Simulation summary

r2SCAN meta-GGA gives monoclinic Mn$_{3}$Nb$_{8}$O$_{16}$ (Cm, No. 8) a volume of 12 Å^3/atom.